Formula	Symmetry	Method	Result
F<sub>7</sub>PrPt	P2<sub>1</sub>/c, no. 14	DFT (r2SCAN)	nearest-neighbour Pt–F distance 1.94 Å; nearest-neighbour Pr–F distance 2.29 Å
KMnAlO4	P2/m	r2SCAN+U	O 2p electron count per atom (filled states) 5.1; barycentre of the filled part of the O 2p band referenced to the valence band edge E<sub>v</sub> -2.15 eV
Li3Tl2	R-3m	DFT (r2SCAN)	reflectance dip wavelength 620 nm; reflectivity at the dip 57 %
ordered Ta<sub>0.5</sub>Nb<sub>2.5</sub>Rh	P-4m2, no. 115	DFT (r2SCAN)	V<sub>zz</sub> at the Ta nucleus 18.5 ×10²¹ V/m²; Ta quadrupolar asymmetry parameter η<sub>Q</sub> 0.00; modulus of the tantalum nuclear quadrupole coupling e²Qq/h 1417 MHz; highest Ta NQR frequency 304 MHz; V<sub>zz</sub> at the Rh nucleus -0.80 ×10²¹ V/m²; Rh quadrupolar asymmetry parameter η<sub>Q</sub> 0.18